Simulation summary

V_O with added H near the a-Al₂O₃/a-InGaZnO₄ interface, 0.6 angstroms inside the Al₂O₃ (amorphous) from interface 1
functional: HSE06
remark: one site in one model; one charge is only metastable; the passivant doesn't stay bonded at the defect; its depth differs with its charge; this method missed its lab check
Et − Ev (+3/+1), a-InGaZnO₄: 3.40 eV

oxygen vacancy near the a-SiO₂/a-InGaZnO₄ interface (model 2), 2.3 angstroms inside the InGaZnO₄ (amorphous) from interface 1
functional: HSE06
remark: one site in one model; a metastable level; the glass itself may hold the carrier; includes a wider rearrangement of the stack; this method missed its lab check
Et − Ev (+1/0), a-InGaZnO₄: 2.01 eV

V_O near the a-HfO₂/a-InGaZnO₄ interface, mixed Ga/In/Zn coordination (1/2/1), 2.4 Å inside a-InGaZnO₄ from interface 1
functional: HISS
remark: one site in one model; a metastable level in HSE06; the glass itself may hold the carrier; includes a wider rearrangement of the stack; the same calculation in HSE06 missed its lab check
Et − Ev (+1/0), a-InGaZnO₄: 2.94 eV